Computed values

* HfSSe, sheet, on the lattice of TaSSe: r2SCAN+rVV10 electron affinity (EA) 5.62 eV
* Pb2SSe, 2D form: WC (remark: doubtful) electron affinity (EA) 3.04 eV
* SnGeBi4Se8, sheet: mTASK (remark: doubtful) electron affinity (EA) 5.22 eV
* WMo2S6, sheet, +3% biaxial strain in its plane: DFT-r2SCAN electron affinity (EA) 4.89 eV